Computed values

Mg4Zn4Te3Se5 [P1]
functional: HSE06
MgZnTe2–MgZnSe2 mixing energy (Pm endmembers as reference): 15.29 meV/atom